First-principles data

* hafnium iron sulfide (Hf5FeS6) [P-31m, no. 162]: rSCAN (remark: not the ground state) theoretical energy band gap 0.0 eV
* AlB3N4 [P-4m2, no. 115], +1.5% uniaxial deformation along [110]: G0W0+BSE n at 589 nm including e–h interaction 2.154
* Ge2Y2S5 [P-3m1], on the lattice of Ge2Bi2S5: r2SCAN+rVV10 (remark: without LO-TO splitting) top zone-centre optical mode 313 cm-1
* barium zinc oxide (BaZnO2) [P3_121, no. 152], -2.4% uniaxial deformation along [0001]: PBEsol E_strain 2.596 meV/atom, uniaxial normal stress (compression negative) -2.110 GPa